With r2SCAN meta-GGA, we obtain for La2Cu2Al in Immm a N(EF) of 1.00 per eV per atom.